{"formula": "AgBiCl6", "sg": "C2", "xc": "vdW-DF3-opt2", "formation enthalpy [eV/atom]": -0.73}